| formula | symmetry | system | theory | remark | result |
|---|---|---|---|---|---|
| SSe2Y2(11-20) | #187 | t_film = 8.8 Å | DFT-PBE | - | surface energy σ 0.6 J m⁻² |
| LaRu2Si2 | #139 | neutral silicon on the ruthenium site, 25-atom simulation cell | DFT-PBE | - | mean outward relaxation of the nearest neighbours around the defect 0.103 Å; max. displacement of host atoms 0.120 Å |
| WFe2Al | Fm-3m | (110) surface, 6.2 Å film | DFT-PBE | not the ground state | DOS within ~0.2 eV of EF 0.907 states/eV per atom; spin polarization P close to the Fermi level -3.01 %; largest single-site spin moment (m_max) 0.094 μ_B |
| zinc-blende CdS | F-43m | neutral S interstitial, 32-atom cell, S-rich | PBE+D3(BJ) | doubtful: it includes the strain energy of another functional's geometry | formation enthalpy 1.6 eV |
| Al9Co7 | #221 | neutral cobalt on the aluminum site (next to 8 Al and 6 Co), supercell of 32 atoms, under cobalt-rich conditions | SevenNet-l3i5 (machine-learned potential) | - | formation enthalpy -2.5 eV |
| GeMoSi(010) | #65 | t_film = 16.2 Å | DFT-PBEsol | - | vacuum work function 4.4 eV |
| Mg2SnSiN4 | I-4 | neutral Si vacancy, 40-atom cell, from the pure elements | DFT-PBEsol | - | formation enthalpy 12.1 eV |
| Au3Hf2In3 | #115 | - | DFT-PBE | - | length of lattice vector a 4.290 Å; lattice constant c 8.818 Å; volumetric mass density 13.22 g/cm3; average nearest-neighbor distance 3.030 Å; Hf–neighbour distance averaged over the 12 closest atoms 3.062 Å |
| GaN4ScY2(010) | #8 | t_film = 6.5 Å | MACE-MPA-0 (machine-learned potential) | - | surface energy σ 1.2 J m⁻² |
| Ti2ReB2 | P4/mbm | W substituting for Re, 1 in 6 | DFT-PBE | - | DOS within ~0.4 eV of EF 0.306 states/eV per atom |
| FeNiS2Tl(100) | #119 | t_film = 5.5 Å | DFT-PBE | not the ground state; doubtful: it includes the strain energy of another functional's geometry | surface energy σ 0.5 J m⁻² |
| Pt4S2Se3Te3 | #156 | - | PBE+D3(BJ) | - | DOS within ~0.4 eV of EF 0.328 states/eV per atom |